First-principles data

1. NiSi deposited on Si (100), with Zr segregated at the interface: r2SCAN specific interfacial energy 1.08 J m-2
2. TaSi₂ deposited on InGaAs₂ (110): r2SCAN specific interfacial energy 1.65 J m-2
3. CaSi deposited on InAlP₂ (001): r2SCAN specific interfacial energy -0.430 J m-2
4. ZrSi₂ deposited on InAlP₂ (001): r2SCAN specific interfacial energy -0.451 J m-2
5. Pt₂Si deposited on Si (110): r2SCAN specific interfacial energy 0.602 J m-2
6. VSi2 on InAs(110): r2SCAN specific interfacial energy 1.55 J m-2
7. YSi deposited on SiGe (100): r2SCAN specific interfacial energy 0.823 J m-2
8. MoSi2 on Si(001): r2SCAN specific interfacial energy 1.71 J m-2
9. Cr deposited on InGaP₂ (001): r2SCAN specific interfacial energy 1.06 J m-2
10. Ga deposited on InAlP₂ (001): r2SCAN specific interfacial energy 0.431 J m-2
11. Ir deposited on Si (100): r2SCAN specific interfacial energy -1.72 J m-2
12. Cu deposited on BeTe (001): r2SCAN specific interfacial energy 1.20 J m-2